BEEF-vdW predicts that Zn-site Ga (site 1 of 5) in Zn15Cu [P-6m2] (1 in 45) (remark: doubtful) has a density of states within about 0.4 eV of the Fermi level of 0.200 states/eV per atom.